Calculated properties

TiC (titanium monocarbide) in Fm-3m, Be dissolved, Δμ_i ≤ 0 and vacancy E_f ≥ 0 as the only bounds on the rich limits, no limits from other compounds by optB86b-vdW on r2SCAN geometries (remark: not checked against measurements) => activation energy for interstitial diffusion at equilibrium under Ti-rich conditions, referenced to the most stable site 2.39 eV, activation energy for interstitial diffusion at equilibrium under C-rich conditions, referenced to the most stable site 2.00 eV
4H-SiC in P63mc, Cl on C's site next to P on Si's site, 4H polytype, charge +1, spin 1/2, on the hexagonal site of C and the hexagonal site of Si, about Cs symmetry, nucleus: Cl with 3 Si at 2.20 to 2.46 Å, part of the defect, 2.46 Å from the atom with the most spin by DD-PBE0 on HSE06 geometries => ³⁵Cl quadrupole coupling constant 22.2 MHz, ∫(ρ↑ − ρ↓) dV over the atom's Voronoi cell 0.022 electrons